{"formula": "Sr2Ag3In6", "sg": "P31m", "case": "neutral In vacancy (10-fold site), 33-atom cell, from the pure elements", "xc": "DFT-r2SCAN", "formation energy [eV]": 1.21}
{"formula": "NbWMo2(100) surface", "sg": "Immm, orthorhombic", "case": "film thickness 6.3 Å", "xc": "optB88-vdW", "work function [eV]": 4.04}
{"formula": "Hf3PtS4Te4", "sg": "P2/m, monoclinic", "case": "2D form, 2-layer", "xc": "r²SCAN+D3(BJ)", "density of states within about 0.2 eV of the Fermi level [states/eV per atom]": 0.276}
{"formula": "Pt2Ag3(10-11) surface", "sg": "R-3m, rhombohedral", "case": "film thickness 7.2 Å", "xc": "DFT-r2SCAN", "density of states within about 0.2 eV of the Fermi level [states/eV per atom]": 0.477}
{"formula": "SiS2", "case": "gallium incorporated on the silicon sublattice (Ga_{Si}) in a sheet, 11.1% Ga doping", "xc": "DFT-r2SCAN", "remark": "doubtful", "net spin moment of the cell [μB]": 0.500, "largest spin moment on one atom [μB]": 0.039}
{"formula": "ordered W0.5Mo0.5S0.5Se1.5", "sg": "R3m, rhombohedral", "xc": "HSE06+D3(BJ)", "computed widest gap near the Fermi level [eV]": 1.034, "computed gap between filled and empty levels [eV]": 1.034}
{"formula": "Ca6AuZn5", "sg": "Cmmm, orthorhombic", "xc": "DFT-HSE06", "density of states within about 0.4 eV of the Fermi level [states/eV per atom]": 0.541}
{"formula": "CoC14N2H18O5", "sg": "Pm", "case": "Cl substituting for O (site 1 of 5), 1 in 5", "xc": "DFT-r2SCAN", "net spin moment of the cell [μB]": 2, "largest spin moment on one atom [μB]": 2.479}
{"formula": "Ba2IrBiN", "sg": "P4/mmm", "case": "Ru substituting for Ir, 1 in 6", "xc": "DFT-HSE06", "density of states within about 0.4 eV of the Fermi level [states/eV per atom]": 0.270}
{"formula": "CsYbI3", "sg": "Pnma", "case": "(100) surface, 8.6 Å film", "xc": "HSE12", "remark": "4f levels left out", "electron affinity [eV]": 2.08}
{"formula": "NiAs-type BaO", "sg": "P63/mmc", "case": "(10-10) surface, 9.7 Å film", "xc": "HISS", "computed smallest direct gap [eV]": 2.171, "lab value": "bulk BaO (NaCl type, Fm-3m): smallest direct gap = 3.98 eV (single crystal, 2 K, direct gap at X point)"}
{"formula": "TaCo", "sg": "Cmcm", "case": "(010) surface, 4.1 Å film", "xc": "HISS", "density of states within about 0.2 eV of the Fermi level [states/eV per atom]": 0.636}
{"formula": "UB2O6", "sg": "C2/c", "case": "sheet, 1 layer", "xc": "HSE12s", "ionization energy [eV]": 9.65}
{"formula": "MgRh4NiIn2", "sg": "P4/mmm", "case": "neutral Rh vacancy, 32-atom cell", "xc": "DFT-PBEsol", "density of states within about 0.4 eV of the Fermi level [states/eV per atom]": 0.785, "spin polarisation near the Fermi level [%]": -28.84, "net spin moment of the cell [μB]": 6.144, "largest spin moment on one atom [μB]": 0.803}
{"formula": "Au3Ag8(100) surface", "sg": "C2/m, monoclinic", "case": "film thickness 13.1 Å", "xc": "DFT-HSE06", "computed band gap [eV]": 0.00}
{"formula": "ZrVSe4", "sg": "P2/m, monoclinic", "xc": "rVV10", "remark": "without LO-TO splitting", "highest zone-center phonon frequency [cm-1]": 251}